| Formula | Space group | Functional | Remark | Formation energy [eV per atom] |
|---|---|---|---|---|
| copper(II) niobate | P4$_{2}$/mnm, #136 | r²SCAN+rVV10 | - | -2.41 |
| Zr$_{2}$Y$_{2}$Se$_{3}$S$_{3}$ | Pm, #6 | rev-vdW-DF2 | doubtful: it includes the strain energy of another functional's geometry | -1.77 |
| SnHf$_{4}$S$_{8}$Te$_{2}$ | P3m1, #156 | HSE06 | doubtful: it includes the strain energy of another functional's geometry | -1.32 |
| SrGa2P2 | P63/mmc | TM | - | -0.65 |
| MnSn6 | Cmcm | r2SCAN | doubtful: it includes the strain energy of another functional's geometry | 0.24 |
| AlZnMg$_{2}$ | P6$_{3}$/mmc, #194 | PBEsol | - | 0.03 |
| LuFeNSe | P4/mmm | rSCAN | not the ground state; doubtful: it includes the strain energy of another functional's geometry | -0.73 |
| BaSrCuAsO | P-1 | PBEsol | - | -1.45 |